First-principles data

| Compound | Space group | Functional | Incompressibility [GPa] |
|---|---|---|---|
| Ag5Cl5Hg4P8 | C2/m, no. 12 | r2SCAN+rVV10 | 63 |
| Mg6Pt5Zn | P2/m, no. 10 | r2SCAN | 115 |
| Bi3Sr5 | P6_3/mcm, no. 193 | r2SCAN | 30 |
| Bi3Te2Se | P-3m1 | r2SCAN+rVV10 | 32 |